Computed values

When a sheet of Sn3PbSe4 is calculated with DFT (PBE) (remark: doubtful), the CBM depth below vacuum is 3.32 eV.
We ran HSE06@PBE on a sheet of Mo3SeS5 (remark: doubtful) and found that its CBM depth below vacuum is 3.94 eV.